crystal; symmetry; functional; remark; ΔE_mix vs. Cm MoPt2Se5Te and Cm MoPt2S5Te [meV/atom]
MoPt2Se2S3Te; P1; MACE-MPA-0 (machine-learned potential); doubtful: it includes the strain energy of another functional's geometry; -0.528